Calculated properties

Ga2SeS (P63mc), Cl substituting for S, under -1.5% of biaxial strain in the (0001) plane, 12.5% Cl by optB88-vdW (remark: doubtful: the moment doesn't fit the electron count, so bands are partly filled on this k-mesh) → total spin magnetic moment of the cell 0.778 Bohr magnetons, maximum spin magnetic moment on a single atom 0.058 Bohr magnetons
ordered Sn0.125Ge0.125Si0.75 (R3m, #160), Va_Sn^0, supercell size: 32 atoms by rSCAN (remark: doubtful: the moment doesn't fit the electron count, so bands are partly filled on this k-mesh) → total spin magnetic moment of the cell 1.393 Bohr magnetons, maximum spin magnetic moment on a single atom 0.155 Bohr magnetons